Simulation summary

Task: estimate the RPBE against the same mixture result for Zn₂BeCrN₄ (I-4, No. 82) (compare: mixture).
Answer: energy in RPBE above the mixture of its competing phases 44 meV per atom

Q: What does r2SCAN+U give for Li₂NiFeO₄ (P2/c, No. 13)?
A: The volume is 9 Å³ per atom.

Task: estimate the r2SCAN+U result for TlFe₂CrO₆ (R3, No. 146).
Answer: formation energy -1.6 eV per atom

Task: estimate the r²SCAN result for YbNiSn (Pnma, No. 62).
Answer: formation energy -0.6 eV per atom